Simulation summary

We ran r2SCAN+rVV10 on C$_{11}$H$_{12}$N$_{2}$OS (P-1, triclinic) and found that its volume is 9 Å³/atom.